DFT results

Q: What does r2SCAN+rVV10 give for adsorption structure of SiH₂Cl₂ on bare, non-hydroxylated α-Al₂O₃(0001) (molecularly adsorbed at 0.73 per nm²) (remark: at best metastable, as a reacted form is lower in r2SCAN+rVV10)?
A: The shortest bond length between an Cl atom of the adsorbate and an Al atom of the surface is 2.49 Å, the largest-magnitude change in Si-Cl bond length on adsorption (signed) is 0.064 Å and the largest-magnitude change in Si-H bond length on adsorption (signed) is -0.011 Å.